Computed values

1. MgYCu in P-62m, No. 189: LDA density of states within about 0.4 eV of the Fermi energy 0.865 states/eV per atom
2. CaAu2Si2 (100) in I4/mmm, No. 139, 12.9-Å-thick slab: r2SCAN mean nearest-neighbour (NN) spacing 2.575 Å, z_max − z_min of the slab's atomic positions 11.09 Å, smallest interatomic separation 2.310 Å
3. MgZr3N in Pm-3m, No. 221: r2SCAN density of states within about 0.4 eV of the Fermi energy 0.513 states/eV per atom
4. BaCaZnIn (110) in F-43m, No. 216, 8.3-Å-thick slab: PET-OMat-S (machine-learned potential) surface energy σ 0.40 J/m2
5. Sn6Ge2TeSe7 in I4/mmm, No. 139: B3LYP (remark: doubtful: it includes the strain energy of another functional's geometry) ΔE_mix vs. P4/mmm Sn3GeTe4 and P4/mmm Sn3GeSe4 2.719 meV per atom
6. RbScTe2 in R-3m, (11-20) surface, 10.6 Å film: PBEsol ionization energy 4.09 eV
7. Ba2Sr2PbGeS8 in Pm, No. 6: r2SCAN calculated density 4.152 g/cc, mean nearest-neighbour (NN) spacing 2.552 Å, cell length a 6.987 Å, lattice parameter b 6.911 Å, unit cell dimension c 8.581 Å, lattice parameter β (conventional cell) 107.8 degrees
8. Na3Ca3InP4 in P63mc: PBEsol0 calculated widest band gap in the vicinity of the Fermi level 2.229 eV, calculated energy gap between occupied and unoccupied states 2.229 eV
9. AgAsS in Pnma: HSE06 calculated widest band gap in the vicinity of the Fermi level 0.666 eV, calculated energy gap between occupied and unoccupied states 0.666 eV
10. TiSn3S6Se2 in C2, No. 5, neutral vacancy on the S sublattice (site 1 of 3), vs. pure elements, 24 atoms/cell: r2SCAN energy of formation 1.26 eV
11. ScAu8Ag2, (100) slab, thickness t ≈ 14 Å (ordered-cell indices): r2SCAN (remark: doubtful) density of states within about 0.2 eV of the Fermi energy 0.284 states/eV per atom
12. PbSnSSe (010) in P2_1/m, No. 11, 8.4-Å-thick slab: HSE06 surface energy σ 0.11 J/m2
13. Zr4TiC5 in C2/m, No. 12, Sc-on-Zr substitution (site 1 of 2), 1 of 12 replaced: HSE06 density of states within about 0.4 eV of the Fermi energy 0.135 states/eV per atom
14. Pt4GeSi in P4/mmm, No. 123, As-on-Ge substitution, 1 of 4 replaced: MS0 density of states within about 0.4 eV of the Fermi energy 0.266 states/eV per atom
15. sodium peroxide (11-20) in P6_3/mmc, No. 194, 7.4-Å-thick slab: HSE06 calculated E_gap 2.86 eV
16. BaCu8P4 in P-1, Au substituting for Cu (11-fold site), 1 in 16: r2SCAN+SOC (remark: doubtful: it includes the strain energy of another functional's geometry) substitutional energy 0.60 eV
17. LuScPd2 in Immm: HSE06 calculated E_gap 0.00 eV
18. FeCo4Ga3 in P4/mmm, neutral Co vacancy (14-fold site), 32-atom cell, from the pure elements: PET-OMat-S (machine-learned potential) energy of formation 1.01 eV
19. Ga4Al3P4As3 in R3m, No. 160, Pb-on-Al substitution (site 3 of 3), 1 of 9 replaced: HSE06 calculated energy gap between occupied and unoccupied states 0.000 eV
20. ScGa3Al2N6 in P-4m2, No. 115: r2SCAN+rVV10 calculated widest band gap in the vicinity of the Fermi level 2.841 eV, calculated energy gap between occupied and unoccupied states 2.841 eV
21. strontium zinc niobate in P-3m1, No. 164: HSE06 mean atomic volume 12.9 Å3/atom
22. Hf7Ti5N16 in Pm, No. 6: HSE06 calculated E_gap 1.64 eV
23. alpha-tin(II) sulfide in Pnma, No. 62, Se-on-S substitution, 1 of 16 replaced: r2SCAN cell length a 11.40 Å, lattice parameter b 3.965 Å, unit cell dimension c 4.570 Å, average bond length at the dopant site (3 nearest neighbors) 2.755 Å, ΔV/V (per-atom volumes) 0.678 %
24. In3Ga2AlSb6 in P-4m2, B substituting for Ga, 1 in 4: LDA (remark: doubtful: it includes the strain energy of another functional's geometry) substitutional energy 2.03 eV
25. cesium dibromoiodide in R-3m, No. 166: PBEsol bulk elastic modulus 10 GPa
26. alpha-quartz germanium oxide: DD-r2SCANH calculated widest band gap in the vicinity of the Fermi level 7.505 eV, calculated energy gap between occupied and unoccupied states 7.505 eV [expt.: band gap = 6.6 eV (hexagonal, quartz type)]
27. RhPd2Cu9 in P4/mmm, No. 123, neutral vacancy on the Cu sublattice (site 3 of 4), vs. pure elements, 48 atoms/cell: PBEsol energy of formation 1.36 eV
28. BaAg2Sb2 (110) in P4/nmm, No. 129, 4.8-Å-thick slab: HSE06 calculated E_gap 0.00 eV
29. Ra2SrPtO6 in Fm-3m, Lu substituting for Ra, 1 in 8: optB86b-vdW density of states within about 0.4 eV of the Fermi energy 0.623 states/eV per atom
30. L21 NbCo2Al: r2SCAN (remark: doubtful: the average over energy may be far from the value at the Fermi level itself, and can even change the other way) near-EF spin polarization 91.32 %
31. Ga2Al3PAs4 (100) in Imm2, No. 44, 8.0-Å-thick slab: mBEEF electron affinity 4.17 eV
32. CdInPSe in R3m: r2SCAN second-order elastic constant C44 20.50 GPa, isotropic Poisson ratio (VRH) 0.322, longitudinal wave velocity of the polycrystalline aggregate 4.235 km s⁻¹, transverse acoustic velocity vT in polycrystalline form 2.170 km s⁻¹, Debye temperature from elastic constants 241.0 K